Compound	Symmetry	Case	Theory	Result
CoNiV2Sb4	P-3m1	-0.75% biaxial strain in the (0001) plane	PBEsol+DMFT	max. long-lived d moment (PM state) 0.633 μ_B; largest equal-time local magnetic moment of any d shell 2.091 μ_B; quasiparticle mass enhancement factor m*/m_b 1.487
HfNi₆Ge₆	P6/mmm, No. 191	-1.5% biaxial strain in the (0001) plane	PBEsol+DMFT	max. long-lived d moment (PM state) 0.063 μ_B; largest equal-time local magnetic moment of any d shell 0.982 μ_B; quasiparticle mass enhancement factor m*/m_b 1.195
B19 VPt	Pmma, No. 51	-	PBEsol+DMFT	max. long-lived d moment (PM state) 0.488 μ_B; largest equal-time local magnetic moment of any d shell 1.971 μ_B; quasiparticle mass enhancement factor m*/m_b 1.491
Mg2Co3Ga	R-3m	-	PBEsol+DMFT	max. long-lived d moment (PM state) 0.715 μ_B; largest equal-time local magnetic moment of any d shell 1.507 μ_B; quasiparticle mass enhancement factor m*/m_b 2.413
Co₈Al	I4/mmm, No. 139	-	PBEsol+DMFT	max. long-lived d moment (PM state) 0.668 μ_B; largest equal-time local magnetic moment of any d shell 1.562 μ_B; quasiparticle mass enhancement factor m*/m_b 2.023
TaV₂	Cmmm, No. 65	+0.8% uniaxial strain along [100]	PBEsol+DMFT	max. long-lived d moment (PM state) 0.437 μ_B; largest equal-time local magnetic moment of any d shell 1.927 μ_B; quasiparticle mass enhancement factor m*/m_b 1.313
Nb₃B₂	P4/mbm, No. 127	+2% uniaxial strain along [110]	PBEsol+DMFT	max. long-lived d moment (PM state) 0.090 μ_B; largest equal-time local magnetic moment of any d shell 1.693 μ_B; quasiparticle mass enhancement factor m*/m_b 1.070
WVO₄	I4₁md, No. 109	+3% uniaxial strain along [100]	PBEsol+DMFT	max. long-lived d moment (PM state) 0.876 μ_B; largest equal-time local magnetic moment of any d shell 1.763 μ_B; quasiparticle mass enhancement factor m*/m_b 1.719
MnFeIr₂Co₂Pb₂	P4̄m2, No. 115	on the lattice of MnFeIr2Co2Ga2	PBEsol+DMFT	max. long-lived d moment (PM state) 3.548 μ_B; largest equal-time local magnetic moment of any d shell 3.700 μ_B
CrRh2Te4	C2/m	-1% biaxial strain in the (100) plane	PBEsol+DMFT	max. long-lived d moment (PM state) 3.411 μ_B; largest equal-time local magnetic moment of any d shell 3.641 μ_B
Cd₄Co	Ibam, No. 72	-	PBEsol+DMFT	max. long-lived d moment (PM state) 0.708 μ_B; largest equal-time local magnetic moment of any d shell 1.460 μ_B; quasiparticle mass enhancement factor m*/m_b 2.063
Cu₃GaS₆	Cmmm, No. 65	-	PBEsol+DMFT	max. long-lived d moment (PM state) 0.014 μ_B; largest equal-time local magnetic moment of any d shell 0.432 μ_B; quasiparticle mass enhancement factor m*/m_b 1.004